Within DFT-HSE06, CoFeSi in P3m1 is found to have a net magnetic moment μ of 1.0 μ_B/atom.

Within DFT-PBEsol, Sn3As2Se6 in P-31m is found to have a mean density of states in a window of roughly ±0.4 eV centred on E_F of 0.228 states/eV per atom.

Within DFT-PBEsol, Sn₂PdBa in Cmcm is found to have a V/N of 27 A^3/atom.

PbAs₂O₂F₈ in P-1 was studied in DFT-HSE06 (remark: doubtful: it includes the strain energy of another functional's geometry), where its ΔH_f equals -1.9 eV atom⁻¹.